According to GFN1-xTB (tight binding), WMo2ReS8 (Pmm2) (+1.2% uniaxial strain along [010]) (remark: doubtful: it relaxed to a cell whose proportions differ from the given one's by over 8%) has a density of states within about 0.4 eV of the Fermi energy of 0.213 states/eV per atom, an energy difference ΔE with respect to the unstrained lattice of 0.580 meV/atom and a uniaxial stress (tension positive) of 0.855 GPa. At the SevenNet-0 (machine-learned potential) level, W8CoCuSi2 (P422) shows a bulk modulus of 297 GPa. According to HSE06@PBE, zinc-blende SiGe (F-43m) has a calculated band gap Eg of 1.06 eV. In the lab, Si0.5Ge0.5 (alloy, amorphous) shows an optical gap of 1.43 eV (film, hydrogenated a-Si,Ge:H, about 50 at.% Ge, magnetron sputtered, Tauc plot). At the GGA-PBE level, MgScAlO4 (R3m) (under biaxial strain of +1% in the (0001) plane) shows a total (electronic + ionic) dielectric constant of 14.2. According to GGA-PBE, cubic perovskite caesium cadmium fluoride ([001], [110] shear strain component = +3.6%) (remark: without LO-TO splitting) has a highest optical phonon frequency at Γ of 338 1/cm. According to SevenNet-l3i5 (machine-learned potential), SnSi11 (Cm) (under biaxial strain of +3% in the (001) plane) has a cell volume per atom of 22.2 Å3/atom. At the GGA-PBE level, ZrSi2O6 (C2) (uniaxially strained by -1% along [100]) shows a directionally averaged hole effective mass (harmonic mean) of 3.822 m₀, an energy difference ΔE with respect to the unstrained lattice of 0.411 meV/atom and a uniaxial stress (tension positive) of -0.696 GPa. According to GGA-PBE, Ag3CdNiSe4 (P-43m) (+0.5% uniaxial strain along [001]) has a cell volume per atom of 25.4 Å3/atom. At the HSE06@PBE level, WMoTe4 (P-6m2) (+1% biaxial strain in the (0001) plane) shows a calculated Eg (direct) of 1.378 eV. At the PET-OMat-S (machine-learned potential) level, RuIrCo2 (C2/m) (remark: without LO-TO splitting) shows a highest optical phonon frequency at Γ of 250 1/cm. According to optB88-vdW, BaLaFe2O6 (Fm-3m) (spins ferromagnetic) has a density of states within about 0.2 eV of the Fermi energy of 0.339 states/eV per atom, a spin polarisation in the vicinity of the Fermi level of -46.32 % and a largest single-site spin moment (m_max) of 2.747 μB. According to RPBE, LiLaTi2O6 (I-42m) (remark: doubtful) has a directionally averaged hole effective mass (harmonic mean) of 2.257 m₀.